Computed values

We ran DFT-r2SCAN on the (111) surface of Y12Ni6In (Im-3) and found that its surface energy is 1.15 J/m². We ran r2SCAN+rVV10 on the (10-1) surface plane of La2SiO5 (C2/c) (remark: perhaps lowered by a distortion) and found that its surface energy is 0.99 J/m². We ran DFT-r2SCAN on the (011) surface plane of SrLuCuSe3 (Cmcm) and found that its surface energy is 0.50 J/m². When the (110) surface plane of Sr4Zn (I4/mmm) is calculated with DFT-r2SCAN, the surface energy is 0.42 J/m². We ran DFT-r2SCAN on the (10-11) surface plane of benitoite-type BaZrSi3O9 and found that its surface energy is 1.50 J/m². When the (011) surface of CaLaCoNbO6 (Pc) is calculated with DFT-r2SCAN (remark: may be polar), the surface energy is 1.18 J/m². When the (20-21) surface of delta-MoN (P63mc) is calculated with DFT-r2SCAN, the surface energy is 2.43 J/m². We ran DFT-r2SCAN on the (150) surface plane of V5C2 (C2/m) and found that its surface energy is 3.18 J/m². We ran DFT-r2SCAN on the (10-11) surface plane of YTa7O19 (P-6c2) and found that its surface energy is 1.40 J/m². When the (0001) surface of HfVB4 (P6/mmm) is calculated with DFT-r2SCAN, the surface energy is 3.62 J/m². We ran DFT-r2SCAN on the (211) surface plane of Ti3Al2O (P4_132) and found that its surface energy is 2.05 J/m². We ran DFT-r2SCAN on the (001) surface plane of SrSiO3 (P-1) and found that its surface energy is 0.70 J/m². We ran DFT-r2SCAN on the (10-10) surface of NbMnGe (P-62m) and found that its surface energy is 2.04 J/m². We ran r2SCAN+rVV10 on the (114) surface of GaSn2Bi (I-42d) and found that its surface energy is 0.64 J/m². We ran DFT-r2SCAN on the (201) surface plane of NiPdSn4 (P4/mmm) (non-spin-polarized) and found that its surface energy is 0.65 J/m². We ran DFT-r2SCAN on the (1-13) surface of Sr4ZrN4 (P-1) and found that its surface energy is 0.89 J/m². When the (21-30) surface plane of Zr2AlN MAX phase is calculated with DFT-r2SCAN, the surface energy is 1.86 J/m². We ran r2SCAN+rVV10 on the (010) surface plane of double perovskite Ca3WO6 and found that its surface energy is 1.31 J/m². When the (211) surface plane of Cd2SiTe4 (I-42m) is calculated with r2SCAN+rVV10, the surface energy is 0.40 J/m². We ran DFT-r2SCAN on the (01-11) surface plane of Ag3In2 (P-3m1) and found that its surface energy is 0.78 J/m². We ran DFT-r2SCAN on the (02-21) surface plane of Ti4Co3 (R-3) and found that its surface energy is 2.24 J/m². When the (310) surface of BaHg2Sn2 (C2/m) is calculated with DFT-r2SCAN, the surface energy is 0.50 J/m². We ran DFT-r2SCAN on the (110) surface of RaF2 (Fm-3m) and found that its surface energy is 0.41 J/m². We ran DFT-PBEsol on the (114) surface plane of Sc3Cu4Si4 (Immm) and found that its surface energy is 1.83 J/m².